DFT results

InScSTe2, two-dimensional structure, in-plane strain: +1%, biaxial
functional: DFT-PBEsol
remark: without LO-TO splitting
maximum zone-center phonon frequency (no LO-TO splitting): 270 cm-1

ScCuOTe (space group Pmm2)
functional: MACE-MPA-0 (machine-learned potential)
remark: doubtful: it relaxed to a cell whose proportions differ from the given one's by over 8%; without LO-TO splitting
maximum zone-center phonon frequency (no LO-TO splitting): 419 cm-1

HfSnS2Se2 (space group C2)
functional: PET-OMat-S (machine-learned potential)
remark: without LO-TO splitting
maximum zone-center phonon frequency (no LO-TO splitting): 352 cm-1

Cs2Pt3S2Se2 (space group Fmm2), uniaxial strain ε = +1.5% along [100]
functional: DFT-PBEsol
remark: without LO-TO splitting
maximum zone-center phonon frequency (no LO-TO splitting): 347 cm-1

Cu2GaAlO4 (space group P-3m1)
functional: r2SCAN+rVV10
remark: without LO-TO splitting
maximum zone-center phonon frequency (no LO-TO splitting): 801 cm-1

titanium monosilicide (space group Cmmm), +3% biaxial strain parallel to (001)
functional: DFT-r2SCAN
remark: without LO-TO splitting
maximum zone-center phonon frequency (no LO-TO splitting): 358 cm-1

NiSi2 (space group Fm-3m), +1.5% uniaxial strain along [001]
functional: PET-MAD-S 1.6 (machine-learned potential)
remark: without LO-TO splitting
maximum zone-center phonon frequency (no LO-TO splitting): 335 cm-1

CdZnO2 (space group R3m), at 4 GPa
functional: PET-OMat-S (machine-learned potential)
remark: without LO-TO splitting
maximum zone-center phonon frequency (no LO-TO splitting): 543 cm-1